Task: estimate the r2SCAN on r2SCAN+rVV10 geometries result for a Cl atom (in Cl3MoO; bonded to Mo, and to Ru of the surface; one of 2 alike) of reacted MoOCl4 (split into Cl3MoO (on O and Ru) and Cl (on Ru)) on 0.25 ML O(hcp)/Ru(0001)-(2×2) (surface coverage 0.99 nm⁻²) (remark: other products may be lower).
Answer: Bader charge of Cl (ground state) -0.49 e, Bader charge of Cl (with the core hole, counting its charge) 0.01 e, adsorbate's gain of Bader electrons with the core hole (which overstates the charge transfer) 0.66 and range of the initial-state Cl 2p3/2 shifts over the like atoms (highest less lowest) 0.06 eV

Q: What does harmonic transition-state theory on optB88-vdW//rev-vdW-DF2 give for the bond scission of adsorbed CoH(PF$_{3}$) that gives Co(PF$_{3}$)* and H* on cobalt (0001) (remark: the same calculation in rev-vdW-DF2 missed its lab check on barriers; a bond is so stretched that an adsorbate may be little more than its pieces; a ligand is bound by another atom than usual)?
A: The log10 of the backward rate constant in s⁻¹ (300 °C, per site at unit coverages) is 11.4.

Task: estimate the transition-state theory on rev-vdW-DF2//r2SCAN+rVV10 result for the reaction Ru(EtCp)(dmpd) → Ru(EtCp)* + dmpd* (Ru(EtCp)(dmpd) = (2,4-dimethylpentadienyl)(ethylcyclopentadienyl)ruthenium) at a full inhibitor layer of butylphosphonic acid (bound by BuPO3H2 → PC4H10O3* + ½ H2; 5.6 per nm²), less one molecule per cell, on TiN(100) (clean surface) (surface cell area 1.78 nm², p = 10 Pa) (remark: not checked against measurements; a surface atom is drawn up, over an unknown barrier; from a constrained structure, not a true saddle; its electronic state is in doubt; the final products' energy is unknown; with estimated vibrations).
Answer: log10 of the net rate per site in s⁻¹, ignoring competing reactions (150 °C) -93.7, log10 of the net rate per site in s⁻¹, ignoring competing reactions (250 °C) -76.1 and log10 of the net rate per site in s⁻¹, ignoring competing reactions (350 °C) -64.1

Q: What does DD-PBE0 on r2SCAN geometries give for an excess Sc atom in non-crystalline SiO$_{2}$ (charge state q = 0, lowest-energy site per supercell, averaged over supercells) (remark: not checked against measurements; a learned potential made the glass)?
A: The solution energy (against a free Sc atom) is -2.71 eV.

Q: What does r²SCAN give for a free-standing 1.88 nm thick (110) film of CoSi2 [Fm-3m] (10 atomic layers)?
A: The relaxed interlayer spacing (layers 1 and 2 from the top) is 1.830 Å, the relaxed interlayer spacing (layers 2 and 3 from the top) is 1.888 Å and the relaxed interlayer spacing (layers 3 and 4 from the top) is 1.872 Å.

Q: What does transition-state theory on HSE06-D3(BJ)//r2SCAN+rVV10 give for the reaction O-H* + Mo(cht)(CO)3 → O-Mo(CO)3(cht·H)* (Mo(cht)(CO)3 = tricarbonyl(cycloheptatriene)molybdenum) on amorphous MoO3 with 4.1 OH per nm² (a model of molybdenum's native oxide) (1.46 nm² cell, gas at 10 Pa) (remark: r2SCAN+rVV10 missed its lab check on sticking probabilities; an electron probably moves on adsorption; its electronic state is in doubt; one patch of a glass that a learned potential made; with estimated vibrations)?
A: The log10 of the net rate per site in s⁻¹, ignoring competing reactions (150 °C) is -16.3, the log10 of the net rate per site in s⁻¹, ignoring competing reactions (250 °C) is -13.6, the log10 of the net rate per site in s⁻¹, ignoring competing reactions (350 °C) is -11.8 and the log10 of the net rate per site in s⁻¹, ignoring competing reactions (450 °C) is -10.5.

Q: What does DFT-LDA give for hexagonal wurtzite AlN ((0001) film, ε$_{xx}$ = ε$_{yy}$ = -3%, lowest unconstrained switching pathway found, 48 f.u. switched) (remark: not checked against measurements)?
A: The switching barrier is 113.0 meV per formula unit.

Task: estimate the DFT-LDA result for t-Hf$_{0.5}$Zr$_{0.5}$O$_{2}$:Zn (P42/nmc) with 3.12% Zn on the cation sublattice and 1.56% charge-compensating V_O on the O sublattice (stress-free, Zr$_{16}$Hf$_{15}$ZnO$_{63}$ SQS supercell, one configuration) (remark: not checked against measurements).
Answer: shortest edge of the pseudocubic cell 5.020 Å, middle edge of the pseudocubic cell 5.021 Å and longest edge of the pseudocubic cell 5.099 Å